Calculated properties

Y2Pd6Sn (space group P-3m1) / r²SCAN / plasma frequency: 4.05 eV / rms Fermi velocity: 5.36 ×10⁵ m/s / resistivity times mean free path: 17.7 ×10⁻¹⁶ Ω m² / lowest plasma frequency: 3.12 eV / highest plasma frequency: 5.47 eV / resistivity times mean free path along best axis: 10.1 ×10⁻¹⁶ Ω m²
intermetallic ScAu4In (space group C2/m) / r²SCAN / plasma frequency: 4.95 eV / rms Fermi velocity: 7.42 ×10⁵ m/s / resistivity times mean free path: 15.5 ×10⁻¹⁶ Ω m² / lowest plasma frequency: 4.72 eV / highest plasma frequency: 5.31 eV / resistivity times mean free path along best axis: 13.3 ×10⁻¹⁶ Ω m²
lanthanum monotelluride (space group P63/mmc) / r²SCAN+rVV10 / plasma frequency: 3.19 eV / rms Fermi velocity: 4.63 ×10⁵ m/s / resistivity times mean free path: 23.9 ×10⁻¹⁶ Ω m² / lowest plasma frequency: 2.60 eV / highest plasma frequency: 4.13 eV / resistivity times mean free path along best axis: 14.2 ×10⁻¹⁶ Ω m²
intermetallic V3Ag (space group Cmmm) / r²SCAN / plasma frequency: 3.95 eV / rms Fermi velocity: 3.04 ×10⁵ m/s / resistivity times mean free path: 10.7 ×10⁻¹⁶ Ω m² / lowest plasma frequency: 3.25 eV / highest plasma frequency: 4.47 eV / resistivity times mean free path along best axis: 7.94 ×10⁻¹⁶ Ω m²
ordered MgIn1.75Al0.25 (space group P-3m1) / r²SCAN / plasma frequency: 7.33 eV / rms Fermi velocity: 10.7 ×10⁵ m/s / resistivity times mean free path: 11.0 ×10⁻¹⁶ Ω m² / lowest plasma frequency: 5.34 eV / highest plasma frequency: 8.14 eV / resistivity times mean free path along best axis: 9.29 ×10⁻¹⁶ Ω m²
LaCuP (space group P-6m2) / r²SCAN / plasma frequency: 3.25 eV / rms Fermi velocity: 3.40 ×10⁵ m/s / resistivity times mean free path: 18.7 ×10⁻¹⁶ Ω m² / lowest plasma frequency: 2.90 eV / highest plasma frequency: 3.42 eV / resistivity times mean free path along best axis: 16.8 ×10⁻¹⁶ Ω m²
intermetallic Pd6PtAu5 (space group Immm) / r²SCAN / plasma frequency: 4.43 eV / rms Fermi velocity: 3.60 ×10⁵ m/s / resistivity times mean free path: 11.4 ×10⁻¹⁶ Ω m² / lowest plasma frequency: 4.23 eV / highest plasma frequency: 4.68 eV / resistivity times mean free path along best axis: 10.4 ×10⁻¹⁶ Ω m²
C2 Cu1 S1 Sc4 (space group P-6m2) / r²SCAN / plasma frequency: 2.34 eV / rms Fermi velocity: 2.89 ×10⁵ m/s / resistivity times mean free path: 27.3 ×10⁻¹⁶ Ω m² / lowest plasma frequency: 1.02 eV / highest plasma frequency: 2.77 eV / resistivity times mean free path along best axis: 19.8 ×10⁻¹⁶ Ω m²